substitutional nitrogen impurity (N_O) in amorphous In-Ga-Zn-O of composition In:Ga:Zn = 2:3:1, at an O site originally bonded to Ga at 1.83 Å, In at 2.01 Å, In at 2.33 Å | r2SCAN (remark: a learned potential made the glass; not checked against measurements, and a related check on crystals missed; a single hole may be bound too weakly; one site in one model) | correlation energy U including structural relaxation 0.45 eV
a-Al$_{2}$O$_{3}$/a-In$_{3}$GaZn$_{2}$O$_{8}$ interface with a nearby oxygen vacancy, 3.2 Å into the amorphous Al2O3 from interface 1, at a site bonded to 3 Al | HISS (remark: one site in one model; not converged with the cell's size; a lower structure may be missing; the same calculation in HSE06 missed its lab check) | effective correlation energy U_eff at charge state +1 -1.75 eV
interstitial O in a-InGaZnO$_{4}$ at a reduced density of 4.75 g/cm³, at a site where it rests at charge 0 as a peroxide ion, with O bonded to Ga at 1.91 Å, In at 2.21 Å, and O bonded to Zn at 2.06 Å, In at 2.22 Å | r2SCAN (remark: a learned potential made the glass; not checked against measurements, and a related check on crystals missed; a single hole may be bound too weakly; one site in one model; a lower form of another sort isn't counted) | correlation energy U including structural relaxation 0.09 eV
O vacancy near the interface of monoclinic HfO$_{2}$ with its (001) face on amorphous SiO$_{2}$, 0.6 Å into the amorphous SiO2 from interface 1, at a site bonded to 1 Hf + 1 Si | TASK (remark: one site in one model; the same calculation in HSE06 missed its lab check) | effective correlation energy U_eff at charge state +1 -1.64 eV | effective correlation energy U_eff at charge state 0 2.07 eV | effective correlation energy U_eff at charge state -1 0.90 eV
molecule of O$_{2}$ occupying an interstice in an amorphous oxide of In and Zn in the atomic ratio 2:1, at a site beside a void where it rests at charge 0 as a triplet O2 molecule, with O bonded to Zn at 2.20 Å, and O bonded to Zn at 2.22 Å | DD-PBE0 (remark: a learned potential made the glass; not checked against measurements, and a related check on crystals missed; one site in one model; includes a lasting rearrangement of the glass) | correlation energy U including structural relaxation 0.05 eV
self-trapped holes (a peroxide at charge +2) in amorphous Ga-Zn oxide (Ga:Zn = 5:1), on atoms within a few Å of an O site at the top of the valence band, originally bonded to Ga at 1.86 Å, Zn at 1.96 Å, Zn at 1.97 Å, Ga at 2.14 Å | r2SCAN (remark: a learned potential made the glass; not checked against measurements, and a related check on crystals missed; a single hole may be bound too weakly; one site in one model; the holes would rather be in the valence band) | correlation energy U including structural relaxation 0.30 eV
a-HfO$_{2}$/a-In$_{3}$GaZn$_{2}$O$_{8}$ interface with a nearby oxygen vacancy, 1.7 Å into the amorphous In3GaZn2O8 from interface 1, at a site bonded to 1 Ga + 2 In + 1 Zn | r2SCAN (remark: one site in one model; a nearby site is lower; a lower state of another sort isn't counted; a lower structure may be missing; the same calculation in HSE06 missed its lab check) | effective correlation energy U_eff at charge state +1 -0.69 eV
interstitial H near the interface of SiO2 on Si(001) under 1.5% biaxial tension, 8.2 Å into the Si from interface 1, bonded to 2 Si at charge +1, bonded to 1 Si at charge -1 | r2SCAN (remark: one site in one model; the same calculation in HSE06 missed its lab check) | effective correlation energy U_eff at charge state 0 0.11 eV
carbon interstitial (C_i) in the vicinity of the SiO$_{2}$–4H-SiC(11$\bar{2}$0) interface, 0.9 Å into the amorphous SiO2 from interface 1, bonded to 1 C + 1 O at charge +2, bonded to 1 O at charge -2 | HSE06 (remark: one site in one model; includes a wider rearrangement of the stack; the defect moves or rebonds away from this site; this method missed its lab check) | effective correlation energy U_eff at charge state +1 -0.96 eV
N occupying the oxygen site in a-In$_{2}$O$_{3}$, at an O site originally bonded to In at 2.09 Å, In at 2.14 Å, In at 2.21 Å, In at 2.27 Å | r2SCAN (remark: a learned potential made the glass; not checked against measurements, and a related check on crystals missed; a single hole may be bound too weakly; one site in one model) | correlation energy U including structural relaxation -0.37 eV
O_i point defect near the interface of a-HfO$_{2}$ on a-InGaZn$_{4}$O$_{7}$, 1.2 Å into the amorphous HfO2 from interface 1, bonded to 2 O at charge +2, bonded to 2 Hf + 1 Zn at charge -2 | TASK (remark: one site in one model; the defect moves or rebonds away from this site; its depth differs with its charge; the same calculation in HSE06 missed its lab check) | effective correlation energy U_eff at charge state +1 -0.79 eV
a-ZrO$_{2}$/a-Al$_{2}$O$_{3}$ interface with a nearby oxygen vacancy, 4.2 Å into the amorphous ZrO2 from interface 1, at a site bonded to 3 Zr | TASK (remark: one site in one model; a nearby site is lower; a lower state of another sort isn't counted; a lower structure may be missing; the same calculation in HSE06 missed its lab check) | effective correlation energy U_eff at charge state +1 0.39 eV